{"formula": "LaV3SiBi", "sg": "Amm2", "xc": "r2SCAN", "remark": "the magnetic order is undecided", "net moment [μB/atom]": 0.08}
{"formula": "Ca3NbO5", "sg": "P1", "xc": "r2SCAN", "net moment [μB/atom]": 0.00}
{"formula": "RuY2NaO6", "sg": "P21/c", "xc": "r2SCAN", "net moment [μB/atom]": 0.00}
{"formula": "Hg2GeSe4", "sg": "Fd-3m", "xc": "r²SCAN+rVV10", "net moment [μB/atom]": 0.00}
{"formula": "Ir3Mn5", "sg": "Cmmm", "xc": "r2SCAN", "remark": "the magnetic order is undecided", "net moment [μB/atom]": 0.44}
{"formula": "Cu3Co2Y", "sg": "Cmmm", "xc": "r2SCAN", "net moment [μB/atom]": 0.00}
{"formula": "Ba2SmMgN3", "sg": "P21", "xc": "r²SCAN+rVV10", "remark": "4f moments left out", "net moment [μB/atom]": 0.00}
{"formula": "VTc", "sg": "Pm-3m", "xc": "r2SCAN", "net moment [μB/atom]": 0.00}
{"formula": "Ge3S5", "sg": "P21/c", "xc": "r²SCAN+rVV10", "net moment [μB/atom]": 0.00}
{"formula": "MoRuAu2O6", "sg": "Cmmm", "xc": "r2SCAN", "net moment [μB/atom]": 0.00}
{"formula": "In2Mn3Cr3", "sg": "P4/mmm", "xc": "r2SCAN", "net moment [μB/atom]": 1.01}
{"formula": "V3As2Se3", "sg": "P21/m", "xc": "r²SCAN+rVV10", "remark": "the magnetic order is undecided", "net moment [μB/atom]": 0.37}
{"formula": "BiRhCo", "sg": "F-43m", "xc": "r²SCAN+rVV10", "net moment [μB/atom]": 0.74}
{"formula": "AsF", "sg": "P21", "xc": "r²SCAN+rVV10", "net moment [μB/atom]": 0.00}
{"formula": "Mg17In10O36", "sg": "Cm", "xc": "r2SCAN", "net moment [μB/atom]": 0.00}
{"formula": "Co8MgCu3O16", "sg": "C222", "xc": "r²SCAN+U", "net moment [μB/atom]": 0.00}
{"formula": "Mn4GeSi3", "sg": "R3", "xc": "r2SCAN", "net moment [μB/atom]": 1.03}
{"formula": "Fe2TiGa", "sg": "Fm-3m", "xc": "r2SCAN", "net moment [μB/atom]": 0.92}
{"formula": "NiSO3·5H2O", "sg": "P1", "xc": "r²SCAN+rVV10", "remark": "the magnetic order is undecided", "net moment [μB/atom]": 0.10}
{"formula": "HfGa2O5", "sg": "P63/mmc", "xc": "r2SCAN", "net moment [μB/atom]": 0.00}
{"formula": "AgRuCoScSr", "sg": "P-1", "xc": "r2SCAN", "remark": "the magnetic order is undecided", "net moment [μB/atom]": 0.42}
{"formula": "BiSnHgSr2Li", "sg": "P3m1", "xc": "r2SCAN", "net moment [μB/atom]": 0.00}
{"formula": "GaInSr2O5", "sg": "P21/c", "xc": "r2SCAN", "net moment [μB/atom]": 0.00}
{"formula": "Ta3Fe2Si", "sg": "C2", "xc": "r2SCAN", "remark": "the magnetic order is undecided", "net moment [μB/atom]": 0.23}
{"formula": "InAgFr2F6", "sg": "Fm-3m", "xc": "r²SCANh", "net moment [μB/atom]": 0.00}
{"formula": "Ru3ErO9", "sg": "P-3m1", "xc": "r2SCAN", "remark": "4f moments left out", "net moment [μB/atom]": 0.00}
{"formula": "AgSr2F7", "sg": "P-1", "xc": "r²SCAN+rVV10", "net moment [μB/atom]": 0.00}
{"formula": "Ga3FeO6", "sg": "P-6m2", "xc": "r²SCAN+rVV10", "net moment [μB/atom]": 0.00}
{"formula": "FeScP", "sg": "Pnma", "xc": "r2SCAN", "net moment [μB/atom]": 0.67}
{"formula": "WBi2O7", "sg": "I4mm", "xc": "r²SCAN+rVV10", "net moment [μB/atom]": 0.00}
{"formula": "Pd5CoSi3", "sg": "Amm2", "xc": "PBEsol", "net moment [μB/atom]": 0.00}
{"formula": "InAgS2", "sg": "P21/m", "xc": "r2SCAN", "net moment [μB/atom]": 0.00}